Simulation summary

Sr3Zn3Ga8 [C2/m, No. 12] by r²SCAN → spectral extent of optical hyperbolicity 0.00 eV, mean imaginary dielectric constant ε₂ due to interband transitions at wavelengths of 800 to 2500 nm 48
YMgPd4In2 [R-3m, No. 166] by r²SCAN → spectral extent of optical hyperbolicity 0.00 eV, mean imaginary dielectric constant ε₂ due to interband transitions at wavelengths of 800 to 2500 nm 29
InCrSe2 [R3m, No. 160] by r²SCAN → spectral extent of optical hyperbolicity 0.00 eV, mean imaginary dielectric constant ε₂ due to interband transitions at wavelengths of 800 to 2500 nm 6.9
MgZr2Ni2 [P4/mbm] by r²SCAN → spectral extent of optical hyperbolicity 0.00 eV, mean imaginary dielectric constant ε₂ due to interband transitions at wavelengths of 800 to 2500 nm 44
ScPd4 [Imma] by r²SCAN → spectral extent of optical hyperbolicity 0.00 eV, mean imaginary dielectric constant ε₂ due to interband transitions at wavelengths of 800 to 2500 nm 32
Ba2Pt2In3Sn [Cm] by r²SCAN → spectral extent of optical hyperbolicity 0.00 eV, mean imaginary dielectric constant ε₂ due to interband transitions at wavelengths of 800 to 2500 nm 28
SrNiGa4 [Cmcm, No. 63] by r²SCAN → spectral extent of optical hyperbolicity 0.00 eV, mean imaginary dielectric constant ε₂ due to interband transitions at wavelengths of 800 to 2500 nm 50
Ni3AgZn4 [R-3m, No. 166] by r²SCAN → spectral extent of optical hyperbolicity 0.00 eV, mean imaginary dielectric constant ε₂ due to interband transitions at wavelengths of 800 to 2500 nm 14
Rb3Li2ZnF9 [P-3m1, No. 164] by r²SCAN → spectral extent of optical hyperbolicity 0.00 eV, mean imaginary dielectric constant ε₂ due to interband transitions at wavelengths of 800 to 2500 nm 3.9
Ba2Mo3As3 [P-6m2] by r²SCAN → spectral extent of optical hyperbolicity 0.22 eV, mean imaginary dielectric constant ε₂ due to interband transitions at wavelengths of 800 to 2500 nm 6.9
YAu6Al [C2/m, No. 12] by r²SCAN → spectral extent of optical hyperbolicity 0.00 eV, mean imaginary dielectric constant ε₂ due to interband transitions at wavelengths of 800 to 2500 nm 48
Zn3GaAl [C2/m, No. 12] by r²SCAN → spectral extent of optical hyperbolicity 0.00 eV, mean imaginary dielectric constant ε₂ due to interband transitions at wavelengths of 800 to 2500 nm 97